We ran r2SCAN on Al substituting for Pd in MoSi2-type Ti2Pd (space group I4/mmm) (1 in 9) and found that its substitution energy is 0.76 eV.
We ran SevenNet-l3i5+D3(BJ) (machine-learned potential) on monoclinic CaLaAgTe3 (space group #11) and found that its energy of formation is -1.26 eV/atom.
We ran HSE06 on monoclinic Ti2Pt3Zn (100) (space group #12) (film 4.1 angstroms in thickness) and found that its work function is 4.09 eV.
When trigonal Zr2NbCN2 (10-10) (space group #164) (film 11.1 angstroms in thickness) is calculated with HSE06, the density of states within about 0.2 eV of the Fermi level is 0.302 states/eV per atom.
When a neutral missing Te atom (site 1 of 3) in trigonal Pb5CdSe3Te3 (space group #156) (periodic cell with 36 atoms) is calculated with HSE06, the calculated widest gap near the Fermi level is 0.463 eV and the calculated gap between filled and empty levels is 0.463 eV.
We ran MACE-MPA-0 (machine-learned potential) on P substituting for N in Sr2RhPtN (space group P4/mmm) (1 in 6) and found that its substitution energy is 0.43 eV.
We ran PBEsol on a neutral missing P atom (next to 7 Mg) in trigonal CaMg5P4 (space group #164) (periodic cell with 40 atoms) (remark: doubtful) and found that its net spin moment of the cell is 0.978 μB.
We ran optPBE-vdW on a neutral missing Sn atom in monoclinic Ba3Au9Sn2 (space group #12) (periodic cell with 28 atoms) and found that its density of states within about 0.4 eV of the Fermi level is 0.373 states/eV per atom.
We ran HISS on the (11-20) surface of PbMn2Cl6 (space group P-31m) (12.9 Å film) (remark: doubtful: the result may have an error that comes from the set-up or the analysis) and found that its largest spin moment on one atom is 4.629 μB.
We ran r2SCAN+SOC on the (10-10) surface of Y4PdZn2Al (space group R-3m) (4.3 Å film) and found that its work function is 3.15 eV.
When orthorhombic Ti2RuCoSi2 (100) (space group #31) (film 7.6 angstroms in thickness) is calculated with r2SCAN, the mean distance to the nearest neighbour is 2.341 Å, the distance between the film's outermost nuclei is 6.191 Å and the shortest distance between two atoms is 2.168 Å.
When substitutional Zn on the Ga site (site 2 of 2) in monoclinic CaGa4O7 (space group #15) (1-in-8 replacement) is calculated with PBEsol+D3, the net spin moment of the cell is 1 μB and the largest spin moment on one atom is 0.260 μB.
We ran PBEsol on the (001) surface of BaPdZn2 (space group Cmcm) (15.1 Å film) and found that its surface energy is 0.80 J/m2.
When the (110) surface of Ba2GeO2Te2 (space group P21/m) (9.3 Å film) is calculated with HSE12s, the electron affinity is 1.79 eV.
When rhombohedral Cs2K2HgSb2 (space group #166) is calculated with HSE06, the volume is 51.2 Å³/atom.
We ran HSE06 on orthorhombic YIrGa (001) (space group #62) (film 3.8 angstroms in thickness) (remark: doubtful: it includes the strain energy of another functional's geometry) and found that its surface energy is 1.30 J/m2.
We ran r2SCAN on tetragonal InGa2Sn (space group #129) (remark: doubtful) and found that its density of states within about 0.2 eV of the Fermi level is 0.514 states/eV per atom.
When a neutral Ti vacancy (next to 4 Ti and 12 Zn) in ZrTi3Zn8 (space group P3m1) (36-atom cell, from the pure elements) is calculated with PBEsol, the defect formation energy is 2.24 eV.
We ran HSE06 on orthorhombic CsAlH2 (space group #63) and found that its energy of formation is -0.22 eV/atom.
When the (100) surface of YScSi (space group I4/mmm) (8.3 Å film) is calculated with r2SCAN, the work function is 3.28 eV.
We ran MACE-MPA-0+D3(BJ) (machine-learned potential) on a 2D form of orthorhombic HgNO3I (space group #62) (1L) and found that its cleavage energy is 0.31 J/m2.
We ran MS1 on substitutional Sn on the Ga site in orthorhombic Ga2TaSbO8 (space group #65) (1-in-8 replacement) (remark: doubtful: the moment doesn't fit the electron count, so bands are partly filled on this k-mesh) and found that its calculated widest gap near the Fermi level is 2.042 eV and its calculated gap between filled and empty levels is 0.000 eV.
We ran r2SCAN+rVV10+SOC on a neutral Sc vacancy in MgSc2Hf (space group P4/mmm) (48-atom cell) and found that its density of states within about 0.4 eV of the Fermi level is 0.963 states/eV per atom.
We ran HISS on a 2D form of monoclinic HfSSe (space group #12) (5-layer-thick film) and found that its ionization energy is 6.75 eV.
We ran PBEsol on a thin (100)-oriented layer of W2Pt4Ni3 (thickness ≈ 8 Å, indices referred to the ordered cell, Cu substituted for the outermost Ni) and found that its calculated band gap is 0.00 eV.
We ran PBEsol on a sheet of Ge2Si10H3 and found that its ionization energy is 4.44 eV.
We ran LDA on orthorhombic TiTaNi2Si2 (010) (space group #38) (film 7.9 angstroms in thickness) (remark: doubtful: it includes the strain energy of another functional's geometry) and found that its surface energy is 2.32 J/m2.
We ran r2SCAN+SOC on tetragonal IrPdZnSn (100) (space group #119) (film 6.2 angstroms in thickness) and found that its calculated band gap is 0.00 eV.
When substitutional Mn on the Co site in tetragonal Ti2MoCo (space group #123) (1-in-8 replacement) is calculated with PBEsol, the substitution energy is 0.49 eV.
When tetragonal LaSnSe (space group #129) is calculated with LDA, the density of states within about 0.2 eV of the Fermi level is 0.501 states/eV per atom.
We ran r2SCAN+SOC on a neutral Au vacancy (12-fold site) in Au5AgGa (space group P4/mmm) (28-atom cell) and found that its density of states within about 0.4 eV of the Fermi level is 0.309 states/eV per atom.
When the (001) surface of Ag2Te3 (space group Immm) (5.0 Å film) is calculated with r2SCAN, the mean distance to the nearest neighbour is 2.790 Å, the distance between the film's outermost nuclei is 3.773 Å and the shortest distance between two atoms is 2.768 Å.